ZnO(10-10)/HgCdO₂(100) heterostructure; r2SCAN+rVV10 with HSE06 band edges; valence band offset of ZnO with respect to HgCdO₂ -0.339 eV; conduction band offset of ZnO with respect to HgCdO₂ 0.332 eV
CoF₂(110)/MnF₂(110) heterostructure; r2SCAN+rVV10 with HSE06 band edges; valence band offset of CoF₂ with respect to MnF₂ 0.0467 eV; conduction band offset of CoF₂ with respect to MnF₂ 0.197 eV
monoclinic BiVO₄(110)/K₂S₃(110) heterostructure, coincidence cell 2; r2SCAN+rVV10 with HSE06 band edges; valence band offset of BiVO₄ with respect to K₂S₃ -1.98 eV; conduction band offset of BiVO₄ with respect to K₂S₃ -1.21 eV
NaCl(100)/SrZnO₂(001) heterostructure, coincidence cell 2; r2SCAN+rVV10 with HSE06 band edges; valence band offset of NaCl with respect to SrZnO₂ -1.86 eV; conduction band offset of NaCl with respect to SrZnO₂ 0.968 eV
SnO₂(100)/Te₂O₅(100) heterostructure, coincidence cell 2; r2SCAN+rVV10 with HSE06 band edges; valence band offset of SnO₂ with respect to Te₂O₅ -0.138 eV; conduction band offset of SnO₂ with respect to Te₂O₅ -0.620 eV
Fm-3m SrF2(110) on I4/mmm Bi2O2Se(103); r2SCAN+rVV10 with HSE06 band edges; valence band offset of SrF₂ with respect to Bi₂O₂Se -4.23 eV; conduction band offset of SrF₂ with respect to Bi₂O₂Se 3.90 eV
Fm-3m BaF2(111) on Pca21 ZrO2(100); r2SCAN+rVV10 with HSE06 band edges; valence band offset of BaF₂ with respect to ZrO₂ -2.93 eV; conduction band offset of BaF₂ with respect to ZrO₂ 0.399 eV
LuNbO₄(110)/SnO₂(100) heterostructure; r2SCAN+rVV10 with HSE06 band edges; valence band offset of LuNbO₄ with respect to SnO₂ 0.992 eV; conduction band offset of LuNbO₄ with respect to SnO₂ 3.34 eV
KBr(100)/Mg₂Sn(110) heterostructure; r2SCAN+rVV10 with HSE06 band edges; valence band offset of KBr with respect to Mg₂Sn -4.74 eV; conduction band offset of KBr with respect to Mg₂Sn 0.731 eV
Fd-3m Ge(110) on Pm-3m SrZrO3(100), fit 4; r2SCAN+rVV10 with HSE06 band edges; valence band offset of Ge with respect to SrZrO₃ 3.06 eV; conduction band offset of Ge with respect to SrZrO₃ -1.12 eV
GaAs(110)/Ba₃As₁₄(010) heterostructure; r2SCAN+rVV10 with HSE06 band edges; valence band offset of GaAs with respect to Ba₃As₁₄ 0.257 eV; conduction band offset of GaAs with respect to Ba₃As₁₄ -0.195 eV
I41/amd TiO2(101) on P-31m SrSb2O6(10-11); r2SCAN+rVV10 with HSE06 band edges; valence band offset of TiO₂ with respect to SrSb₂O₆ 0.833 eV; conduction band offset of TiO₂ with respect to SrSb₂O₆ -0.429 eV
I41/a SrWO4(001) on C2/c Y2MoO6(100); r2SCAN+rVV10 with HSE06 band edges; valence band offset of SrWO₄ with respect to Y₂MoO₆ -0.900 eV; conduction band offset of SrWO₄ with respect to Y₂MoO₆ 1.72 eV
CaO(100)/YN(100) heterostructure; r2SCAN+rVV10 with HSE06 band edges; valence band offset of CaO with respect to YN -2.53 eV; conduction band offset of CaO with respect to YN 1.72 eV
rhombohedral Al₂O₃(01-12)/Ta₂O₅(110) heterostructure; r2SCAN+rVV10 with HSE06 band edges; valence band offset of Al₂O₃ with respect to Ta₂O₅ -1.05 eV; conduction band offset of Al₂O₃ with respect to Ta₂O₅ 2.46 eV
Ga₂AsP(001) [zincblende (100)]/NaInS₂(10-14) heterostructure; r2SCAN+rVV10 with HSE06 band edges; valence band offset of Ga₂AsP with respect to NaInS₂ 2.11 eV; conduction band offset of Ga₂AsP with respect to NaInS₂ 1.07 eV
P63mc AlN(10-10) on C2/m Zn2V2O7(110); r2SCAN+rVV10 with HSE06 band edges; valence band offset of AlN with respect to Zn₂V₂O₇ 1.75 eV; conduction band offset of AlN with respect to Zn₂V₂O₇ 3.94 eV
NdN(100)/ScTaO₄(110) heterostructure; r2SCAN+rVV10 with HSE06 band edges (remark: 4f levels left out); valence band offset of NdN with respect to ScTaO₄ 3.62 eV; conduction band offset of NdN with respect to ScTaO₄ -1.68 eV
KMgF₃(100)/hexagonal ZnS(10-10) [4H polytype] heterostructure; r2SCAN+rVV10 with HSE06 band edges; valence band offset of KMgF₃ with respect to ZnS -3.69 eV; conduction band offset of KMgF₃ with respect to ZnS 2.67 eV
I4/mmm BaO2(001) on F-43m SiGe(110); r2SCAN+rVV10 with HSE06 band edges; valence band offset of BaO₂ with respect to SiGe -0.696 eV; conduction band offset of BaO₂ with respect to SiGe 2.15 eV
Fm-3m SrF2(110) on P63/mmc WS2(0001), fit 2; r2SCAN+rVV10 with HSE06 band edges; valence band offset of SrF₂ with respect to WS₂ -3.21 eV; conduction band offset of SrF₂ with respect to WS₂ 4.36 eV
P63mc CdS(10-10) on R-3m CdCN2(01-12); r2SCAN+rVV10 with HSE06 band edges; valence band offset of CdS with respect to CdCN₂ -0.265 eV; conduction band offset of CdS with respect to CdCN₂ -1.67 eV
BaF₂(110)/CuGaSe₂(101) heterostructure, coincidence cell 2; r2SCAN+rVV10 with HSE06 band edges; valence band offset of BaF₂ with respect to CuGaSe₂ -4.67 eV; conduction band offset of BaF₂ with respect to CuGaSe₂ 2.81 eV
cubic ZnS(100)/TmOI(001) heterostructure; r2SCAN+rVV10 with HSE06 band edges (remark: 4f levels left out); valence band offset of ZnS with respect to TmOI 0.842 eV; conduction band offset of ZnS with respect to TmOI 0.233 eV